First-principles data

Within PBE0, the (Al_Hf–Ti_Hf) defect complex in m-hafnium oxide (remark: the host may rearrange around Al_Hf–Ti_Hf(+1); the host may rearrange around Al_Hf(+1)) is found to have an Eb for (Al_Hf-Ti_Hf)^• from Al_Hf^• + Ti_Hf^× (energy released on pairing) of 0.24 eV. A (10-1) slab of Co2B2O5 (cobalt pyroborate) (P-1) (terminated by O over CoB, from the bulk band edges) was studied in DFT-HSE06, where its ionization potential (IP) equals 6.57 eV. Ca vacancy in CaHfTi2O7 (P-1) (site 2i at 0.0 0.25 0.01) was studied in DD-RSH-CAM, where its transition level (2+/4+) above Ev equals 0.98 eV, its transition level (2+/4+) below Ec equals 4.87 eV, its double donor level (+/2+) above Ev equals 1.88 eV and its double donor level (+/2+) below Ec equals 3.98 eV. Within r2SCAN+rVV10, a neutral Te vacancy in AgZn2AlTe4 (I-42m) (Te-rich) is found to have a ΔEf of 2.87 eV. TlCdClF2 (P4mm) was studied in r2SCAN+rVV10, where its ΔHf equals -1.94 eV per atom. The K_Ba defect in Ba2SrWO6 (C2/m) was studied in DFT-HSE06, where its transition level (-/+) above Ev equals 1.01 eV and its transition level (-/+) below Ec equals 3.29 eV. Within DFT-r2SCAN, a (11-1) slab of SrCeI4 (C2/c) (terminated by a half layer of I over I) is found to have an atom-projected moment m of the Ce atoms closest to the surface of 1.56 μ_B. Within r2SCAN+rVV10, a (10-1) slab of Ba2SnTe2S2 (P21/m) (terminated by Ba over Te) is found to have a mean in-plane tensile surface stress of 0.1 N/m.